First-principles data

At the HSE06 level, HgIn4P4S (space group R3m, rhombohedral) shows a calculated smallest direct gap of 1.17 eV.
According to r²SCAN, BaGeTeO6 (space group P312) has a volume per atom of 14.7 Å³/atom.
At the r²SCAN level, CaCu2 (space group P63/mmc, hexagonal) shows a ratio of the second-largest to the largest principal plasma energy of 0.92, a solar absorptivity of a planar surface of 29 %, a luminous transmittance in daylight (10 nm film) of 42 %, a quasi-static Q_LSPR (−ε_1/ε_2) at 800 nm of 1.20, a reflectivity R(λ = 800 nm) of 76 % and a reflectance contrast between polarisations at 800 nm of 1 points.
According to HSE06, Cs2TlCdGaSe4 (space group P212121, orthorhombic) has a volume per atom of 35.8 Å³/atom.
At the r²SCAN level, La3Au3As4 (space group I-43d) shows a magnetic moment of 0.00 μB per atom.
At the r²SCAN+U level, Sr2RhVO6 (space group I4/m) shows a high-frequency dielectric constant of 10.63, a lowest optic-mode frequency ω_opt,min of 5 cm-1, a highest phonon frequency at Γ with the non-analytical term correction of 777 cm-1, a maximum refractive index n over all polarization directions of 3.27 and a max. principal BEC of V of 11.22 e.
According to r²SCAN, ordered Cd0.25Zn0.75MnS2 (space group Cmm2, orthorhombic) has a bulk modulus K of 66 GPa.
According to r²SCAN+rVV10, the MnTaTe(111) surface (space group F-43m, cubic) (spin-restricted) (remark: may be polar) has a surface energy σ of 2.03 J/m².